[r²SCAN] ordered Sn0.5Ge0.5S0.5Se1.5 [Pm, #6] (remark: doubtful: it includes the strain energy of another functional's geometry): formation energy = -0.3 eV atom⁻¹
[HSE] ordered Hf0.5Zr0.5WSi2 [Pm, #6] (remark: doubtful: it includes the strain energy of another functional's geometry): formation energy = -0.5 eV atom⁻¹
[PET-MAD-S 1.6 (machine-learned potential)] Pd8Zn [I4/mmm]: formation energy = -0.2 eV atom⁻¹
[BEEF-vdW] BeCd4Se2Te3 [Imm2, #44]: formation energy = -0.5 eV atom⁻¹
[HSE] Al5P2As2Bi [R3m, #160]: formation energy = -0.5 eV atom⁻¹
[LDA] Co4Fe [R-3m, #166] (remark: doubtful: it includes the strain energy of another functional's geometry): formation energy = 0.1 eV atom⁻¹
[rVV10] Hf2SnSSe5 [Cm]: formation energy = -1.0 eV atom⁻¹
[GGA-PBEsol] InZrSc [I4mm, #107]: formation energy = -0.3 eV atom⁻¹
[LDA] Cu2ZnI4 [P-42m]: formation energy = -0.6 eV atom⁻¹
[AM05] PdBaSi3 [I4mm, #107]: formation energy = -0.6 eV atom⁻¹
[GGA-PBEsol] InBNP [Pmc21]: formation energy = -0.2 eV atom⁻¹
[SevenNet-0 (machine-learned potential)] InMg9Si2 [P4/mmm, #123]: formation energy = 0.0 eV atom⁻¹
[SevenNet-0 (machine-learned potential)] CdCaNH [P6_3mc, #186]: formation energy = -0.3 eV atom⁻¹
[RPA@r2SCAN] Na3ClF2 [P-3m1, #164]: formation energy = -2.6 eV atom⁻¹
[HSE] CaHfSb2 [R3m]: formation energy = -0.8 eV atom⁻¹
[r²SCAN] PbGe2Si2 [R3m, #160]: formation energy = 0.2 eV atom⁻¹
[optB86b-vdW] GaTa2 [I4/mmm, #139]: formation energy = -0.1 eV atom⁻¹
[TM] Zn3Ba3SbAs2H3 [R3, #146] (remark: doubtful: the cell isn't fully relaxed): formation energy = -0.7 eV atom⁻¹
[r2SCAN+D3(BJ)-ATM] ZnSiO3 [R3c]: formation energy = -2.3 eV atom⁻¹ [experiment: ZnSiO3 (phase not stated): formation enthalpy -2.616 eV/atom]
[PET-MAD-S 1.6 (machine-learned potential)] ordered LiMg0.75Zn0.25As [P-43m, #215]: formation energy = -0.8 eV atom⁻¹
[GGA-PBEsol] YIn3O6 [R3]: formation energy = -2.1 eV atom⁻¹
[SevenNet-l3i5 (machine-learned potential)] Cu3Ag2Pt [P2/m, #10]: formation energy = 0.0 eV atom⁻¹
[SCAN] Cd4ZnSTe4 [R3m] (remark: doubtful: it includes the strain energy of another functional's geometry): formation energy = -0.5 eV atom⁻¹
[rVV10] MoMgSe4 [C2/c, #15]: formation energy = -0.4 eV atom⁻¹
[HSE] KRbTe [P4/nmm, #129]: formation energy = -1.1 eV atom⁻¹
[SCAN] Hf4NiSi [I422]: formation energy = -0.5 eV atom⁻¹
[SCAN] TlAuMg4 [I422, #97]: formation energy = -0.3 eV atom⁻¹
[SevenNet-l3i5 (machine-learned potential)] ScHfB4 [Immm]: formation energy = -1.0 eV atom⁻¹
[BEEF-vdW] ordered Hf1.75Zr0.25Al [Cm, #8]: formation energy = -0.2 eV atom⁻¹
[HSE] CaIn2Ge2 [P-3m1] (remark: doubtful: it includes the strain energy of another functional's geometry): formation energy = -0.3 eV atom⁻¹
[GGA-PBEsol] Ca4AsTe2Cl [I4/mmm, #139]: formation energy = -1.6 eV atom⁻¹
[GGA-PBEsol] ordered Zn1.5Cd0.5InPN4 [P1, #1]: formation energy = -0.3 eV atom⁻¹